Simulation summary

adsorbate-free Cu(111) against model SiOCH (methylated a-SiO2, 2.8 Si-bound CH3 and 1.4 OH per square nanometre), initial uptake of Co(CO)3(NO) with no inhibitor, P_prec = 10 Pa by transition-state theory on r2SCAN+rVV10 (no better than guessing on published processes) (remark: this method missed its lab check on sticking probabilities; first steps on ideal surfaces, not a film's selectivity; one patch of a glass that a learned potential made; the slab may have a lower form; this approach missed its lab check on selectivity) → log10 of the Cu(111)/SiOCH uptake rate ratio at 150 °C 16.6, log10 of the Cu(111)/SiOCH uptake rate ratio at 250 °C 13.4